DFT results

orthorhombic GaB2AsSb2 in Imm2 by PET-OMAD-S+D3(BJ) (machine-learned potential) -> Voigt–Reuss–Hill shear modulus 57.64 GPa, Hill-averaged Young's modulus 143.4 GPa, ν (Hill average) 0.244, Vickers hardness (empirical model) 8.704 GPa, longitudinal acoustic velocity (polycrystalline average) 5.292 km s⁻¹, polycrystalline transverse sound velocity 3.080 km s⁻¹
trigonal HgCdSeTe in P3m1 by MACE-MPA-0 (machine-learned potential) -> Voigt–Reuss–Hill shear modulus 12.97 GPa, Hill-averaged Young's modulus 34.80 GPa, elastic stiffness c11 55.38 GPa, elastic stiffness c12 30.74 GPa, elastic stiffness c13 23.80 GPa, elastic stiffness c33 62.15 GPa
Ir by MEAM (force field) -> Voigt–Reuss–Hill shear modulus 225.0 GPa, Hill-averaged Young's modulus 561.7 GPa, elastic stiffness c11 600.5 GPa, elastic stiffness c12 257.4 GPa, elastic stiffness c44 269.8 GPa, ν (Hill average) 0.248 [experimental value: shear modulus 210 GPa (fcc), Young's modulus 530 GPa, C11 609 GPa, C12 242 GPa (fcc, 298 K), C44 262 GPa (fcc), Poisson's ratio 0.262 (fcc, 298 K, annealed)]
orthorhombic InAlAsSb in Pmm2, in the unit cell of InGaAsSb by MACE-MPA-0 (machine-learned potential) -> Voigt–Reuss–Hill shear modulus 22.46 GPa, Hill-averaged Young's modulus 58.38 GPa
tetragonal ScSi2TaO8 in I-4m2 by MACE-MPA-0 (machine-learned potential) -> Voigt–Reuss–Hill shear modulus 95.43 GPa, Hill-averaged Young's modulus 248.0 GPa, elastic stiffness c11 363.4 GPa, elastic stiffness c12 78.40 GPa, elastic stiffness c13 134.9 GPa, elastic stiffness c33 456.5 GPa
Rb2NiO2 in I4/mmm by GGA-PBEsol -> Voigt–Reuss–Hill shear modulus 12.94 GPa, Hill-averaged Young's modulus 33.71 GPa, elastic stiffness c11 39.23 GPa, elastic stiffness c12 20.11 GPa, elastic stiffness c13 18.74 GPa, elastic stiffness c33 68.52 GPa
simple cubic Sb by PET-OMAD-S (machine-learned potential) -> Voigt–Reuss–Hill shear modulus 30.76 GPa, Hill-averaged Young's modulus 79.15 GPa, elastic stiffness c11 144.7 GPa, elastic stiffness c12 20.29 GPa, elastic stiffness c44 18.40 GPa, ν (Hill average) 0.286 [experimental value: Sb (R-3m): shear modulus 19.8 GPa, Young's modulus 77.9 GPa (298 K), Poisson's ratio 0.251]
CuTlF4 in R-3m by SevenNet-l3i5 (machine-learned potential) -> Voigt–Reuss–Hill shear modulus 11.79 GPa, Hill-averaged Young's modulus 33.35 GPa, elastic stiffness c11 72.70 GPa, elastic stiffness c12 51.06 GPa, elastic stiffness c13 58.87 GPa, elastic stiffness c33 125.6 GPa
rhombohedral Ga5Al2SbAs6 in R3m by GFN1-xTB (tight binding) -> Voigt–Reuss–Hill shear modulus 20.74 GPa, Hill-averaged Young's modulus 55.71 GPa, elastic stiffness c11 86.27 GPa, elastic stiffness c12 54.74 GPa, elastic stiffness c13 34.82 GPa, elastic stiffness c33 110.0 GPa
tetragonal In2AsSb in P-4m2 by GGA-PBEsol (remark: doubtful) -> Voigt–Reuss–Hill shear modulus 20.94 GPa, Hill-averaged Young's modulus 54.90 GPa, elastic stiffness c11 78.21 GPa, elastic stiffness c12 29.15 GPa, elastic stiffness c13 38.10 GPa, elastic stiffness c33 69.11 GPa
orthorhombic BaCaHf2O6 in Pmm2 by GGA-PBE -> Voigt–Reuss–Hill shear modulus 75.16 GPa, Hill-averaged Young's modulus 192.1 GPa, ν (Hill average) 0.278, longitudinal acoustic velocity (polycrystalline average) 5.800 km s⁻¹, polycrystalline transverse sound velocity 3.216 km s⁻¹
cubic TlMnF3 in Pm-3m by r²SCAN (remark: not the ground state) -> Voigt–Reuss–Hill shear modulus 29.46 GPa, Hill-averaged Young's modulus 78.51 GPa, elastic stiffness c11 127.6 GPa, elastic stiffness c12 53.49 GPa, elastic stiffness c44 25.25 GPa, largest local spin magnetic moment μ_spin 4.624 μB [experimental value: ordered moment 4.9 μB (cubic perovskite, for Mn, 4.2 K, neutron diffraction)]
hexagonal CdSe in P6_3/mmc by revPBE+D3(BJ) -> Voigt–Reuss–Hill shear modulus 16.11 GPa, Hill-averaged Young's modulus 44.86 GPa, energy relative to the rock-salt phase 41.21 meV/atom, ν (Hill average) 0.392, longitudinal acoustic velocity (polycrystalline average) 3.600 km s⁻¹, polycrystalline transverse sound velocity 1.516 km s⁻¹ [experimental value: CdSe (P63mc): shear modulus 15.3 GPa, Young's modulus 42 GPa, Poisson's ratio 0.37, longitudinal speed of sound 3.57 km/s (single crystal, low temperature, resonant Brillouin scattering), transverse speed of sound 1.54 km/s (300 K)]
MgGeN2 in P3m1 by PW91 -> Voigt–Reuss–Hill shear modulus 64.97 GPa, Hill-averaged Young's modulus 165.3 GPa, elastic stiffness c11 219.5 GPa, elastic stiffness c12 86.95 GPa, elastic stiffness c13 53.65 GPa, elastic stiffness c33 260.1 GPa
hcp Tc in P63/mmc by SevenNet-l3i5 (machine-learned potential) -> Voigt–Reuss–Hill shear modulus 54.03 GPa, Hill-averaged Young's modulus 152.7 GPa, elastic stiffness c11 360.7 GPa, elastic stiffness c12 266.0 GPa, elastic stiffness c13 243.9 GPa, elastic stiffness c33 397.7 GPa [experimental value: shear modulus 124 GPa (hcp, polycrystal, 78 K), Young's modulus 322 GPa (hcp, polycrystal, 298 K)]
tetragonal Ga3PAs2 in I-4m2 by GGA-PBE -> Voigt–Reuss–Hill shear modulus 43.89 GPa, Hill-averaged Young's modulus 107.7 GPa, elastic stiffness c11 131.2 GPa, elastic stiffness c12 20.45 GPa, elastic stiffness c13 44.85 GPa